DFT results

| Compound | Case | Functional | Remark | Result |
|---|---|---|---|---|
| Co(0001) (clean surface) | reaction Mo(NMe2)4 → Mo(NMe2)3* + NMe2* (Mo(NMe2)4 = tetrakis(dimethylamido)molybdenum), lateral cell area: 0.84 nm² | r2SCAN+rVV10 | crowded by its periodic images | atoms-in-molecules (AIM) charge of the reacting Co atom at the transition state 0.24 e; atoms-in-molecules (AIM) charge of the reacting Mo atom at the transition state 1.55 e; atoms-in-molecules (AIM) charge of the reacting N atom at the transition state -1.10 e |
| native oxide of Co metal (wurtzite CoO(0001) model, 5.7 bridging OH groups per nm²) | reaction MoCl5 → MoCl4* + Cl* at a full inhibitor layer of acetylacetone (enol) (bound by Hacac + OH* → C5H7O2* + H2O; 2.8 per nm²), less one molecule per cell,, lateral cell area: 1.40 nm² | r2SCAN+rVV10 | - | atoms-in-molecules (AIM) charge of the reacting Co atom at the transition state 1.30 e; atoms-in-molecules (AIM) charge of the reacting O atom at the transition state -0.81 e; atoms-in-molecules (AIM) charge of the reacting Mo atom at the transition state 2.21 e; atoms-in-molecules (AIM) charge of the reacting Cl atom at the transition state -0.67 e |
| CoCl2(10-14) | ligand transfer Cl* + Zn(C2H5)2 → C2H5* + ZnCl(C2H5), which hands C2H5 to a top Co atom (originally bonded to 5 Cl), lateral cell area of 1.49 nm² | r2SCAN+rVV10 | - | atomic charge of the reacting Co atom at the transition state from Bader analysis 1.14 e; atomic charge of the reacting Cl atom at the transition state from Bader analysis -0.64 e; atomic charge of the reacting Zn atom at the transition state from Bader analysis 0.86 e; atomic charge of the reacting C atom at the transition state from Bader analysis -0.40 e |
| Cu(111) (clean surface) | reaction CoCp2 → Co(C5H5)* + C5H5* (CoCp2 = bis(cyclopentadienyl)cobalt), lateral cell area: 0.88 nm² | r2SCAN+rVV10 | an unconfirmed saddle | atoms-in-molecules (AIM) charge of the reacting Co atom at the transition state 0.74 e |
| clean CoSi2(111) terminated by a Si-Co-Si trilayer | reaction BuSH → C4H8* + HS* + H* (in which further bonds part too; BuSH = butanethiol), lateral cell area: 1.10 nm² | r2SCAN+rVV10 | a structure isn't fully relaxed | atoms-in-molecules (AIM) charge of the reacting Co atom at the transition state -0.74 e; atoms-in-molecules (AIM) charge of the reacting Si atom at the transition state 0.85 e; atoms-in-molecules (AIM) charge of the reacting C atom at the transition state -0.04 e; atoms-in-molecules (AIM) charge of the reacting S atom at the transition state -0.51 e |
| Ru(0001) (clean surface) | reaction CoCp(CO)2 → Co(C5H5)(CO)* + CO* (CoCp(CO)2 = dicarbonyl(cyclopentadienyl)cobalt) at a full inhibitor layer of butanethiol (bound by BuSH → C4H9S* + ½ H2; 5.7 per nm²), lateral cell area: 1.57 nm² | r2SCAN+rVV10 | a spectator ligand has slipped on or left its metal; the inhibitors move aside, over an unknown barrier | atoms-in-molecules (AIM) charge of the reacting Co atom at the transition state 0.60 e; atoms-in-molecules (AIM) charge of the reacting C atom at the transition state 0.40 e |